DFT results

crystal; system; theory; remark; result
clean W(110); "reaction SiH(NMe2)3 → Si(NMe2)3* + H* (SiH(NMe2)3 = tris(dimethylamino)silane) at a full inhibitor layer of aniline (bound by aniline → C6H6N* + ½ H2; 2.7 per nm²), 1.48 nm² cell, gas at 10 Pa"; transition-state theory on r2SCAN+rVV10; "not checked against measurements; with estimated vibrations"; "Arrhenius Ea of the reaction from the adsorbed state at 250 °C 1.63 eV; base-10 logarithm of the Arrhenius A factor for reaction from the adsorbed precursor state in s⁻¹ at 250 °C 10.3; log10 k_fwd (k_fwd in s⁻¹, adsorbed reactant) at 250 °C -5.4; decadic logarithm of the reverse reaction rate constant, k in s⁻¹, at 250 °C -6.0; log10 of the reactive sticking coefficient at 250 °C -16.7"
clean Ru(0001); "tricarbonyl(trimethylenemethane)ruthenium adsorbed on a full inhibitor layer of benzenethiol (bound by PhSH → C6H5S* + ½ H2; 1.9 per nm²), 1.57 nm² cell"; transition-state theory on rev-vdW-DF2//r2SCAN+rVV10; "not checked against measurements; with estimated vibrations"; log10 of the rate coefficient for molecular desorption in s⁻¹ at 150 °C 12.8